Calculated properties

We ran PBEsol on Mo3Rh5 (space group Amm2) and found that its volume per atom is 14 Å3/atom.